DFT results

We ran PET-MAD-S 1.6 (machine-learned potential) on monoclinic Hf2Nb2Mo2C5 (Cm, No. 8) and found that its cell volume per atom is 12.3 Å³/atom.

When monoclinic Zr4Ti3N7 (C2/m, No. 12) ((001) in-plane biaxial strain of -2%) is calculated with DFT-PBEsol, the average DOS within approximately ±0.4 eV of the Fermi level is 0.351 states/eV per atom, the E(ε) − E(0) is 14.89 meV per atom and the average in-plane stress (tensile positive) is -11.05 GPa.

When monoclinic VTiNbO6 (Cm, No. 8) is calculated with DFT-PBE, the E_f is -2.65 eV atom⁻¹.

We ran DFT-HSE06 on rhombohedral LiHTa2O6 (R3, No. 146) (under 1.5 GPa pressure) and found that its theoretical lowest direct band-gap energy E_dir is 5.147 eV.

We ran PW91 on hexagonal LuPdGe (P6_3mc, No. 186) (remark: without LO-TO splitting) and found that its ω_max(Γ) is 199 cm-1.

When hexagonal TiCu (P-6m2, No. 187) (under 4.5 GPa pressure) is calculated with DFT-r2SCAN, the cell parameter a is 2.653 Å, the cell length c is 4.492 Å, the crystal density is 6.755 g/cm^3, the average nearest-neighbour interatomic distance is 2.653 Å, the minimum first-shell distance around Ti is 2.653 Å and the longest Ti bond length in the first coordination shell is 2.719 Å. As measured, TiCu (amorphous) at ambient pressure has a density of 6.25 g/cm³.

We ran PET-OMat-S (machine-learned potential) on moganite (SiO2) (C2/c, No. 15) (-1% [001] uniaxial strain) and found that its E(ε) − E(0) is 0.171 meV per atom and its uniaxial normal stress (compression negative) is -0.558 GPa.

When Al2PAs (R3m) (+1.5% biaxial strain in the (0001) plane) is calculated with DFT-PBEsol, the cell parameter a is 4.001 Å, the cell length c is 19.16 Å, the crystal density is 2.998 g/cm^3, the average nearest-neighbour interatomic distance is 2.405 Å, the minimum first-shell distance around P is 2.373 Å and the longest P bond length in the first coordination shell is 2.421 Å.